Computed values

monoclinic ZnSnO<sub>3</sub> in No. 12 by LAK (remark: doubtful) => harmonic average of the effective mass of holes over crystal directions 2.857 mₑ
monoclinic InGa<sub>5</sub>P<sub>3</sub>As<sub>3</sub> in No. 8, -2.25% (001) biaxial strain, out-of-plane dimension fixed by PBEsol+D3(BJ) => harmonic average of the effective mass of holes over crystal directions 0.188 mₑ
orthorhombic HfWO<sub>5</sub> in No. 31, under 8 GPa by PBE (remark: doubtful) => harmonic average of the effective mass of holes over crystal directions 1.406 mₑ
rhombohedral LuScO<sub>3</sub> in No. 160 by WC => harmonic average of the effective mass of holes over crystal directions 0.896 mₑ
AlInO3 in R3c by PBE+D3 => harmonic average of the effective mass of holes over crystal directions 2.694 mₑ
monoclinic SnGe<sub>4</sub>Si in No. 5 by mBJ (remark: doubtful) => harmonic average of the effective mass of holes over crystal directions 0.320 mₑ
WSeTe, nanosheet, in-plane strain: -2%, biaxial by PBE => harmonic average of the effective mass of holes over crystal directions 0.585 mₑ, strain energy 10.78 meV/atom, average in-plane stress (tensile positive) -2.644 N/m
tetragonal ordered AlP<sub>0.75</sub>As<sub>0.25</sub> in No. 121, +1% (001) biaxial strain by rSCAN => harmonic average of the effective mass of holes over crystal directions 0.357 mₑ, strain energy 1.697 meV/atom, mean in-plane stress σ<sub>∥</sub> (positive = tensile) 1.309 GPa